According to r2SCAN+rVV10, monoclinic Ca2Ba3As4 (C2/m) has a plasma frequency of 0.29 eV, a rms Fermi velocity of 2.05 ×10⁵ m/s, a lowest plasma frequency of 0.10 eV, a highest plasma frequency of 0.40 eV and a resistivity times mean free path along best axis of 797 ×10⁻¹⁶ Ω m².
According to r2SCAN+rVV10, C7H5KOS (C2/c) has a field gradient Vzz (K) of 1.95 ×10²¹ V/m², a field gradient's asymmetry (K) of 0.94, a quadrupole coupling size (K) of 2.84 MHz, a highest NQR line (K) of 1.62 MHz, a field gradient Vzz (O) of -14.9 ×10²¹ V/m² and a field gradient's asymmetry (O) of 0.21.
According to DFT (r2SCAN), tetragonal TaZr5Ge4 (P4/m) has a unscreened plasma energy of free electrons of 3.50 eV, a lowest plasmon of 17.96 eV, a sunlight absorbed by an opaque piece of 49 %, a daylight through a 10 nm film of 27 %, a width of hyperbolic range of 0.00 eV and a mean interband ε2 from 800 to 2500 nm of 27.
At the hybrid DFT (HSE06) level, monoclinic BaLaB2O6 (C2/c) shows a calculated gap of one spin of 7.01 eV.